{"formula": "Na2MgSiO4", "sg": "C2221", "xc": "MACE-MPA-0 (machine-learned potential)", "shear modulus (Hill average) [GPa]": 32.41, "Young's modulus (Hill average) [GPa]": 83.85, "Poisson's ratio (Hill average)": 0.293, "longitudinal speed of sound in a polycrystal [km/s]": 6.644, "transverse speed of sound in a polycrystal [km/s]": 3.592, "elastic Debye temperature [K]": 502.3}
{"formula": "Pt3ZnO6", "sg": "Cmmm", "case": "+0.5% uniaxial deformation along [100]", "xc": "DFT (r2SCAN)", "lattice constant a [Å]": 7.162, "lattice constant b [Å]": 9.942, "lattice constant c [Å]": 3.180, "density [g/cm³]": 10.95, "mean distance to the nearest neighbour [Å]": 2.018, "shortest distance from O to its first shell of neighbours [Å]": 1.972}